Computed values

crystal, case, method, remark, result
isolated Cu atom on free-standing monolayer h-BN with a 55-77 Stone-Wales defect, where it lands from above, r2SCAN+rVV10, this method missed its lab check; the atom heals the defect, out-of-plane position relative to the sheet centre plane 2.00 Å
SiO2/GaN system (polar GaN orientations), O atom (bonded to 3 Si at 1.76 to 1.84 Å; 2.8 Å from the defect's centre; 2.9 Å into the amorphous SiO2 from the interface at the Ga face (0001) of GaN) at an O vacancy (charge +2; 4.4 Å into the amorphous SiO2 from the interface at the Ga face (0001) of GaN) in a stack, r2SCAN ΔSCF on HSE06 geometries, atoms' shifts narrowly missed their lab check; one small model of the interface; includes a wider rearrangement of the stack; atoms move off their sites; the defect has rebonded away from its first site, O 1s binding energy shift with respect to the same atom without the defect 2.29 eV
cyclo[C(C(C)2)CCC(CH3)(O)CHCH]* on Ru(10-11), -, RPBE//rev-vdW-DF2, the same calculation in rev-vdW-DF2 missed its lab check, "formation energy referenced to gas-phase CH4, H2O and H2 14.27 eV"
"adsorbed O atom on C6H6-precovered Mo(110), C6H6 precoverage 1.7 × 10¹⁴ cm⁻²", 1.75 nm² cell, rev-vdW-DF2, -, net charge of the adsorbed species by Bader analysis -1.10 e; work-function difference between the surface with and without the adsorbate 0.01 eV; maximum harmonic vibrational wavenumber of the adsorbate 480 1/cm